Calculated properties

When KTlIn2Se4 (space group I422, No. 97) (temperature: 300) is calculated with derived from AMSET without the carriers' screening of phonons (r2SCAN's bands fitted to HSE06's, with spin-orbit coupling), and from the phonons' Boltzmann equation (r2SCAN+rVV10), the figure of merit zT at 600 K and optimal electron doping, with κl scaled from its 300 K value is 0.69.
We ran derived from AMSET without the carriers' screening of phonons (r2SCAN's bands fitted to HSE06's, with spin-orbit coupling), and from the phonons' Boltzmann equation (r2SCAN) on AgCuAl2Se4 (space group I-42m, No. 121) and found that its figure of merit zT at 600 K and optimal electron doping, with κl scaled from its 300 K value is 0.28.
When PbPtS3 (space group Pnma, No. 62) (temperature: 300) is calculated with derived from AMSET without the carriers' screening of phonons (r2SCAN's bands fitted to HSE06's, with spin-orbit coupling), and from the phonons' Boltzmann equation (r2SCAN+rVV10), the figure of merit zT at 600 K and optimal electron doping, with κl scaled from its 300 K value is 0.5.
When CuAs2 (space group Pca21) (temperature: 300) is calculated with derived from AMSET without the carriers' screening of phonons (r2SCAN's bands fitted to HSE06's, with spin-orbit coupling), and from the phonons' Boltzmann equation (r2SCAN), the figure of merit zT at 600 K and optimal electron doping, with κl scaled from its 300 K value is 1.73.
We ran derived from AMSET without the carriers' screening of phonons (r2SCAN's bands fitted to HSE06's, with spin-orbit coupling), and from the phonons' Boltzmann equation (r2SCAN+rVV10) on Zn2AuInSn2Te8 (space group P-4, No. 81) (temperature: 300) and found that its figure of merit zT at 600 K and optimal electron doping, with κl scaled from its 300 K value is 1.62.
We ran derived from AMSET without the carriers' screening of phonons (r2SCAN's bands fitted to HSE06's, with spin-orbit coupling), and from the phonons' Boltzmann equation (r2SCAN+rVV10) on As2Te2Se (space group P21/c, No. 14) (temperature: 300) and found that its figure of merit zT at 600 K and optimal electron doping, with κl scaled from its 300 K value is 1.10.
When Se8S (space group C2) is calculated with derived from AMSET without the carriers' screening of phonons (r2SCAN's bands fitted to HSE06's, with spin-orbit coupling), and from the phonons' Boltzmann equation (r2SCAN+rVV10), the figure of merit zT at 600 K and optimal electron doping, with κl scaled from its 300 K value is 0.38.